Calculated properties

r²SCAN+rVV10 run on Mg3NiSb (Pnma) finished: mass per unit volume = 4.20 g/cm3, ΔE vs. competing phases = 177 meV atom⁻¹, cohesive energy of the solid = 2.76 eV atom⁻¹, electronic density of states at the Fermi level N(EF) = 0.32 per eV per atom
r2SCAN run on InMo3N5 (#8) finished: mass per unit volume = 7.62 g/cm3, ΔE vs. competing phases = 64 meV atom⁻¹, cohesive energy of the solid = 5.20 eV atom⁻¹, electronic density of states at the Fermi level N(EF) = 0.16 per eV per atom
r2SCAN run on MgNb2N4 (#63) finished: mass per unit volume = 5.66 g/cm3, ΔE vs. competing phases = 127 meV atom⁻¹, cohesive energy of the solid = 5.88 eV atom⁻¹
r2SCAN run on AgScS2 (C2) finished: mass per unit volume = 4.55 g/cm3, ΔE vs. competing phases = -8 meV atom⁻¹, cohesive energy of the solid = 4.63 eV atom⁻¹
r²SCAN+U run on Y2NiSiO6 (#4) finished: mass per unit volume = 4.89 g/cm3, ΔE vs. competing phases = 72 meV atom⁻¹
r2SCAN run on RhRu2O6 (#12) finished: mass per unit volume = 7.10 g/cm3, ΔE vs. competing phases = 0 meV atom⁻¹
r²SCAN+rVV10 run on Bi2O2(SO3) (#2) finished: mass per unit volume = 8.01 g/cm3, ΔE vs. competing phases = 61 meV atom⁻¹, cohesive energy of the solid = 4.22 eV atom⁻¹
r2SCAN run on Sr2ZnI6 (P-1) finished: mass per unit volume = 4.06 g/cm3, ΔE vs. competing phases = 27 meV atom⁻¹, cohesive energy of the solid = 2.91 eV atom⁻¹
r2SCAN run on PtGaSi2 (#164) finished: mass per unit volume = 7.54 g/cm3, ΔE vs. competing phases = 29 meV atom⁻¹, cohesive energy of the solid = 4.86 eV atom⁻¹, electronic density of states at the Fermi level N(EF) = 0.25 per eV per atom
r²SCAN+rVV10 run on AuSbTe3 (R-3m) finished: mass per unit volume = 8.14 g/cm3, ΔE vs. competing phases = 40 meV atom⁻¹, cohesive energy of the solid = 2.89 eV atom⁻¹, electronic density of states at the Fermi level N(EF) = 0.42 per eV per atom
r²SCAN+U+rVV10 run on CrRuSbO7 (#63) finished: mass per unit volume = 5.28 g/cm3, ΔE vs. competing phases = 206 meV atom⁻¹
r²SCAN+U run on Co2TaO5 (#2) finished: mass per unit volume = 7.19 g/cm3
r2SCAN run on Sc3FeC4 (#71) finished: mass per unit volume = 4.42 g/cm3, ΔE vs. competing phases = -17 meV atom⁻¹, cohesive energy of the solid = 6.40 eV atom⁻¹, electronic density of states at the Fermi level N(EF) = 0.25 per eV per atom
r2SCAN run on ScGa2N3 (#44) finished: mass per unit volume = 5.39 g/cm3, ΔE vs. competing phases = 130 meV atom⁻¹, cohesive energy of the solid = 5.04 eV atom⁻¹
r²SCAN+rVV10 run on Bi2IrTe5 (#2) finished: mass per unit volume = 8.06 g/cm3, ΔE vs. competing phases = 54 meV atom⁻¹, cohesive energy of the solid = 3.39 eV atom⁻¹, electronic density of states at the Fermi level N(EF) = 0.20 per eV per atom
r2SCAN run on AlV14N15 (#166) finished: mass per unit volume = 6.21 g/cm3, ΔE vs. competing phases = 24 meV atom⁻¹, cohesive energy of the solid = 6.04 eV atom⁻¹, electronic density of states at the Fermi level N(EF) = 0.09 per eV per atom